DFT results

crystal; space group; case; functional; remark; result
Ca4Al3Si; Pmm2; As substituting for Si, 1 in 4; HSE06; -; ΔE_sub -1.38 eV
cesium yttrium fluoride Cs3YF6; #2; Se substitutional on F (Se_{F}) (site 1 of 3), site fraction 1/18; LDA; -; "calculated width of the largest electronic gap close to EF 3.478 eV; calculated energy of the lowest unoccupied state relative to the highest occupied state 0.165 eV"
alpha-tungsten carbide; -; Mn substitutional on W (Mn_{W}), site fraction 1/18; r2SCAN; -; "unit-cell parameter a 2.903 Å; lattice parameter c 2.822 Å; average bond length at the dopant site (6 nearest neighbors) 2.156 Å; ΔV_atom/V_atom -1.125 %"
Ni2ZrGe2; P4/nmm; (100) surface, 3.8 Å film; r2SCAN; -; work function 4.52 eV
intermetallic Pd2NiAu(110); #123; t_film = 3.9 Å; GAM; doubtful: it includes the strain energy of another functional's geometry; surface energy per unit area 1.20 J/m²
intermetallic MnFeAl; #129; -; r2SCAN; "doubtful; without LO-TO splitting"; highest phonon wavenumber at q = 0 (without LO–TO splitting) 313 1/cm
intermetallic Ti3MoRuCo; #99; neutral vacant Ti site (Va_{Ti}) (next to 4 Co, 4 Ru and 6 Ti), cell size N_atoms = 24; PBEsol; -; "N(E) within ~0.4 eV of EF 0.891 states/eV per atom; spin polarisation near the Fermi level -1.16 %; M_tot per cell 0.963 Bohr magnetons; largest local spin magnetic moment μ_spin 0.339 Bohr magnetons"
SrGa5; P6/mmm; -; vdW-DF2; -; N(E) within ~0.2 eV of EF 0.451 states/eV per atom
silver tin antimonide AgSn4Sb5; #139; neutral Sn antisite on the Ag site (Sn_{Ag}), 50-atom supercell, referenced to the pure elements; r2SCAN-L; doubtful: it includes the strain energy of another functional's geometry; energy of formation -0.61 eV
ScAl2Si2; P-3m1; (10-11) surface, 9.3 Å film; LDA; -; N(E) within ~0.2 eV of EF 0.390 states/eV per atom
MgGaNO(100); #29; t_film = 11.2 Å; SOGGA; doubtful: it includes the strain energy of another functional's geometry; surface energy per unit area 1.61 J/m²
platinum nickel germanide Pt2NiGe4; #166; (11-20) slab, t_film = 7.8 Å; HSE06; doubtful: it includes the strain energy of another functional's geometry; surface energy per unit area 1.05 J/m²
intermetallic Ta3Mo4; -; (001) film, ≈11-Å-thick layer, film plane {100} in the underlying cubic frame; PBEsol; -; work function 4.00 eV
Pd3Se4; P-1; I substituting for Se (5-fold site), 1 in 20; PBEsol; -; "unit-cell parameter a 3.870 Å; lattice constant b 6.361 Å; lattice parameter c 6.572 Å; average bond length at the dopant site (5 nearest neighbors) 2.759 Å; ΔV_atom/V_atom 1.676 %"
Hf4TiMoSi4; P4/m; -; r2SCAN; -; "N(E) within ~0.4 eV of EF 0.479 states/eV per atom; ΔE_mix vs. P4/m Hf5MoSi4 and P4/m Ti5MoSi4 -17.59 meV/atom"
Pb6Sn2TeS3Se4; #8; -; SevenNet-0 (machine-learned potential); -; average volume per atom 29.3 Å3/atom